With HSE06, we obtain for C interstitial near the nitrided SiO2/4H-SiC interface on the polar (0001) and (000-1) faces (0.6 Å into the amorphous SiO2 from interface 2, the C face, (000-1), of 4H-SiC against nitrided SiO2, bonded to 1 C + 1 O at charge +2, bonded to 1 C + 1 O + 1 Si at charge -2) (remark: one site in one model) a total spin magnetisation in charge state 0 of 0.00 μ_B, a nearest-neighbour distance of the C atom (C–O), q = 0 of 1.220 Å and an atomic charge of C in the intrinsic atomic orbital basis, charge state 0 of 0.05 e.

Calculations on a P vacancy near the interface of pseudomorphic In0.5Ga0.5P on GaAs(001) (6.3 Å into the In0.5Ga0.5P from interface 1, at a site bonded to 2 Ga + 2 In) with HSE06 (remark: one site in one model) yield a total spin magnetisation in charge state -1 of 0.00 μ_B and a shortest Ga-In distance across the vacancy in charge state -1 of 2.90 Å.

Calculations on V_Ga close to the coherent Al0.5Ga0.5N/GaN(0001) heterointerface, Al0.5Ga0.5N strained to GaN (d = 6.2 Å from interface 1 into GaN, (0001) Ga-face of GaN abutting Al0.5Ga0.5N, NN: 4 N) with HSE06 (remark: one site in one model) yield a total spin magnetisation in charge state -2 of 1 μ_B, a minimum nitrogen–nitrogen separation across the vacancy in the -2 charge state of 3.46 Å and a largest Hirshfeld atomic magnetic moment, on N, in charge state -2 of 0.74 μ_B.

Calculations on interstitial H near the interface of orthorhombic Hf0.5Zr0.5O2(100) on amorphous Al2O3 (0.9 Å into the orthorhombic Hf0.5Zr0.5O2 from interface 2, bonded to 1 O at charge +1, bonded to 1 Al + 1 Hf + 1 Zr at charge -1) with HSE06 (remark: one site in one model; the H stays a proton, with its electrons on the stack's own atoms) yield a total spin magnetisation in charge state 0 of 1 μ_B, a nearest-neighbour distance of the H atom (H–O), q = 0 of 1.007 Å, an atomic charge of H in the intrinsic atomic orbital basis, charge state 0 of 0.28 e and a largest Hirshfeld atomic magnetic moment, on Zr, in charge state 0 of 0.30 μ_B.